Calculations on tetragonal GaScSr (P4/nmm) with optPBE-vdW yield a density of states within about 0.4 eV of the Fermi level of 0.680 states/eV per atom.

With r2SCAN meta-GGA, we obtain for tetragonal RuMnYSi₂ (I4̄m2) a density of states within about 0.4 eV of the Fermi level of 0.325 states/eV per atom, a spin polarisation near the Fermi level of 16.16 %, a highest zone-centre vibration of the computed cell of 407.5 cm⁻¹, a largest spin moment on one atom of 3.103 μB and an energy of mixing from YMn2Si2 and YRu2Si2 in the I4/mmm structure of -44.42 meV/atom.